Within GGA-PBEsol, a 2D sheet of SnSe is found to have an average nearest-neighbour interatomic distance of 2.691 Å, a vertical distance between the top and bottom atoms of 2.698 Å, a lattice parameter along the a axis of 4.237 Å, a lattice constant b of 4.238 Å and a ⟨dNN⟩ (Sn site, 3-fold coordination) of 2.881 Å.